Calculations on a luzonite-type Ga3AlAs4(310) slab with DFT (r2SCAN) (remark: perhaps lowered by a distortion) yield a surface formation energy of 0.98 J/m2. Calculations on monoclinic ScCr3As3 (C2/m) with r2SCAN+rVV10 yield a volume per atom of 17.9 Å³/atom. Calculations on tetragonal Li4HgNiO3 (P4/mmm) with DFT (r2SCAN) yield a formation energy of -1.45 eV atom⁻¹. With the RPA on formation and cohesion (on r2SCAN's orbitals), we obtain for hexagonal TiMoN2 (P6_3/mmc) (remark: from hcp Ti) an ACFDT-RPA formation energy of -0.91 eV atom⁻¹. Calculations on triclinic InHf3N5 (P-1) with DFT (r2SCAN) yield a volume per atom of 13.1 Å³/atom. Calculations on orthorhombic Ta4Pt5Ge5 (P2_12_12_1) with DFT (r2SCAN) yield a formation energy of -0.45 eV atom⁻¹. Calculations on triclinic SnVO2 (P1) with r2SCAN+U+rVV10 yield a mass per unit volume of 5.71 g cm⁻³, an energy relative to competing phases of 56 meV/atom and a density of states at the Fermi level of 0.06 per eV per atom. Calculations on NiPd2O3 (Cccm) with r2SCAN+U yield a largest atom-resolved magnetic moment of 1.60 μB, a saturation magnetisation μ_0M_s of 0.00 T and a FM stabilisation energy against the most favourable competing order of -13 meV per magnetic atom. With DFT (r2SCAN), we obtain for tetragonal NdMnGe (P4/nmm) (remark: 4f moments left out) a net magnetic moment μ of 0.00 μ_B/atom. With r2SCAN+U, we obtain for monoclinic Fe10O13(OH)4·4H2O (C2) a formation energy of -1.40 eV atom⁻¹. With r2SCAN+rVV10, we obtain for rhombohedral Pm3Yb3TlPbN2 (R-3m) a formation energy of -1.12 eV atom⁻¹. With HSE06 with spin-orbit coupling, we obtain for cubic indium bismuthide (F-43m) a bandgap calculated using HSE06 with SOC of 0.00 eV and an E_inv (HSE06, negative for inverted bands) of -2.14 eV. Calculations on monoclinic Ni2ZrTe3 (P2_1/m) with r2SCAN+rVV10 (remark: the magnetic order is undecided) yield a largest atom-resolved magnetic moment of 0.34 μB, a saturation magnetisation μ_0M_s of 0.06 T, a magnitude of the spin polarisation P at the Fermi energy of 44 % and a FM stabilisation energy against the most favourable competing order of 0.0 meV per magnetic atom. Calculations on orthorhombic ZrAu2AsP (Pmmn) with r2SCAN+rVV10 yield a formation energy of -0.60 eV atom⁻¹. Calculations on hexagonal indium monoselenide (P6_3/m) with r2SCAN+rVV10 yield a volume per atom of 37.1 Å³/atom. With DFT (r2SCAN), we obtain for VSn2 (Fddd) a mass per unit volume of 7.71 g cm⁻³, a crystal binding energy relative to isolated atoms of 3.78 eV atom⁻¹ and a density of states at the Fermi level of 0.471 per eV per atom.